First-principles data

At the GGA-PBEsol level, monoclinic Cr3VZr4Ge4 (space group C2/m) (remark: doubtful: the cell and its end members may not have kept one structure) shows an alloy formation enthalpy from the I4/mmm parent compounds ZrVGe and ZrCrGe of -3.948 meV per atom.
According to GGA-PBEsol, Cs2Li4Br5Cl (space group I-42m) (+2.4% shear strain between [100] and [001]) has a strain energy of 0.618 meV per atom and a τ of 0.293 GPa.
According to HSE, tetragonal Sn2YMg (space group I4/mmm) has a D(E) averaged from about 0.2 eV below to about 0.2 eV above EF of 0.396 states/eV per atom and an average vF of 7.823 10⁵ m/s.
At the mBEEF level, monoclinic HfCaF6 (space group C2/m) shows a theoretical minimum direct band gap of 7.843 eV.
According to HSE, monoclinic AlGaCu2O2Se2 (space group C2) has an atomic volume of 16.9 Å³ per atom.
According to PET-OMAD-S (machine-learned potential), monoclinic LiSeAsS (space group Pm) has an E_form of -0.61 eV atom⁻¹.
According to vdW-DF3-opt2, beta-TiAl2O5 (space group Cmcm) has an atomic volume of 10.3 Å³ per atom.
According to evGW@r²SCAN, trigonal InSc2N3 (space group P-3m1) ((0001) in-plane biaxial strain of -2.4%) has a theoretical band gap of 2.22 eV.